First-principles data

Within HSE06, the V_O–H complex, with one H inside the vacancy, in a-InGaSnZnO (In:Ga:Sn:Zn = 2:1:1:2) (remark: a learned potential made the glass; not checked against measurements; the RPA puts such levels lower in energy; some of its traps are shallow in r2SCAN, and may ionise in a larger cell; at some sites another trap is over 1 eV lower) is found to have a σ of ε(+1/-1) over sites of 0.29 eV and a std. dev. of ε(+1/-1) across sites, each charge state taken after any hop to lower energy of 0.32 eV.
Within r2SCAN, an O atom (bonded to 1 In, 1 Ga and 1 Zn; 3.47 Å from the defect) at interstitial H (charge +1; as a hydroxyl; nearest metals Ga at 2.4 Å, In at 2.6 Å, Ga at 2.7 Å, Ga at 2.7 Å and In at 3.2 Å) in amorphous multicomponent oxide with In, Ga and Zn cations in a mole ratio of 3:2:1 (remark: not checked against measurements; a learned potential made the glass; without the cell's charged background, about 0.2 eV higher per unit of positive charge; with the core hole its sign may differ) is found to have an initial-state O 1s core-level binding energy shift relative to the O average in the defect-free film of 0.18 eV and a change in the atom's initial-state O 1s binding energy on introducing the defect of 0.08 eV.
cubic AlAs [F4̄3m] ([112̄] shear on (111) at fixed hydrostatic p = 4 GPa, other σ_ij relaxed, σ and ε taken with respect to the unsheared state at p) was studied in PBEsol, where its true shear stress at a shear strain of 1.4% equals 0.43 GPa, its true shear stress at a shear strain of 3.5% equals 1.01 GPa, its true shear stress at a shear strain of 7% equals 1.86 GPa, its true shear stress at a shear strain of 10.5% equals 2.55 GPa, its true shear stress at a shear strain of 14% equals 3.08 GPa and its true shear stress at a shear strain of 17.5% equals 3.49 GPa.
The band of the rock of SH2 bonded to Zn (mixed with the wag of SH2 bonded to Zn; 2 modes per cell) at the reacting site after the step S-H* + SiMe3(NMe2) → S-SiMe3* + HNMe2 on (110) face of zinc-blende ZnS covered with one H₂S per outermost zinc atom, with one in three molecules dissociated into SH and H (cell area 1.2 nm²) was studied in rev-vdW-DF2 (remark: the product may have lower forms), where its harmonic band position averaged over modes with intensities as weights equals 617 cm^-1.
Within r²SCAN with half a core hole, the O atom (of those within 4 Å) whose 1s level changes most at an O vacancy (charge +2) in amorphous InGaZnO4 (cooled at 3 K/ps) (remark: such values missed their lab check; a learned potential made the glass; some sites aren't minima in HSE06; some sites include a lasting rearrangement of the glass) is found to have a site-averaged O K-edge XANES onset energy (38 sites, 0.25 Mb cross-section criterion, 1 eV broadening, energy scale aligned with the measured ZnO peak) of 531.71 eV, an onset energy E_onset of the O K absorption edge at 0.25 Mb (smallest of 38 site values, 1 eV broadening, calibrated against the measured ZnO peak) of 530.11 eV, a highest site-resolved O K-edge NEXAFS onset (38 sites, threshold of 0.25 Mb, spectra broadened by 1 eV and calibrated to the experimental peak of ZnO) of 532.55 eV, a variability (1 SD) of the O K-edge absorption threshold across 38 sites of 0.55 eV, an average O K-edge NEXAFS onset energy (4 sites each bonded to 2 In and 2 Ga, 0.25 Mb cross-section criterion, 1 eV broadening, aligned using the experimental ZnO peak) of 532.20 eV and an O K-edge XAS onset energy averaged over the 5 sites coordinated by 2 In, 1 Ga and 1 Zn (at a cross section of 0.25 Mb, broadened by 1 eV, aligned to the experimental ZnO peak) of 531.80 eV.
Within r²SCAN on HSE06 geometries, substitutional zirconium in cubic diamond (C) (charge +1, spin 1/2, about Cs symmetry, nucleus: C with 4 C at 1.48 to 1.57 Å, 3.28 Å from the atom with the most spin, mean of 2 alike) (remark: in a test radical the isotropic part was over 25% off the all-electron value) is found to have an isotropic ¹³C hyperfine coupling constant of 12.1 MHz and an axial component b of the carbon-13 hyperfine tensor (A∥ = a + 2b) of 0.76 MHz.
Within LAK on r²SCAN geometries, an O atom (bonded to 3 In and 1 Ga; 2.42 Å from the defect) at interstitial H (charge -1; as H on metal; nearest metals Ga at 1.7 Å, In at 1.9 Å, In at 2.3 Å, Zn at 3.2 Å and Ga at 3.5 Å) in amorphous multicomponent oxide with In, Ga and Zn cations in a mole ratio of 3:1:2 (remark: such values missed their lab check; a learned potential made the glass; usually not the lowest form at this charge) is found to have a nuclear quadrupole coupling constant C_Q of ¹⁷O of -1.45 MHz.
Within r²SCAN+rVV10, the reaction N-H* + AlMe3 → N-AlMe2* + CH4 (first ligand exchange) on aminated monoclinic HfO2(001), with 3.8 bridging NH2 and 3.8 bridging OH per nm² (1.06 nm² supercell) (remark: not checked against measurements) is found to have a pre-reaction adsorption energy (negative = energetically favorable) of -1.64 eV, an E(separated products) − E(separated reactants) of -2.17 eV, an energy of the separated products relative to the separated reactants for the best site identified of -2.31 eV, an energy of reaction with all products still adsorbed, relative to the isolated reactants of -2.43 eV and an energy of desorption of the volatile reaction product of 0.26 eV.
Within PBEsol on rescaled r²SCAN geometries, a free-standing 1.12 nm thick (10-10) film of MoP [P-6m2] (8 atomic layers, unlike faces with the top one P-terminated, with 9.7 O atoms/nm² adsorbed in an ordered layer on the top face) is found to have a N(E_F) per atom of the conductor of 0.463 states/(eV atom).
An O atom (bonded to 4 In; 3.88 Å from the defect) at interstitial H (charge +1; as a hydroxyl; nearest metals Zn at 2.5 Å, In at 2.6 Å, In at 2.6 Å, In at 3.0 Å and Zn at 3.2 Å) in amorphous indium zinc oxide with an atomic In:Zn ratio of 5:1 was studied in r2SCAN (remark: such values missed their lab check; a learned potential made the glass), where its nuclear quadrupole coupling constant C_Q of ¹⁷O equals 3.40 MHz and its electric field gradient asymmetry parameter equals 0.33.
the transition state of the gas-phase protolysis MoO2I2 + (CH3)2NNH2 → MoO2(CH3N(CH3)NH)I + HI (on the singlet potential energy surface) was studied in ωB97X-D3(BJ), where its magnitude of ν_imag equals 35 cm^-1 and its net charge of the first reactant fragment from Hirshfeld population analysis equals -0.46 e.
A zinc dopant on a bismuth site in monoclinic BiSbTe₃ [P2/m] (ordered alloy, elemental reference states for all atomic chemical potentials) was studied in r²SCAN+rVV10 with HSE06 band edges (remark: an unsure finite-size correction; not checked against measurements), where its midgap formation energy equals -0.01 eV and its defect charge state q (E_F at midgap) equals -1 e.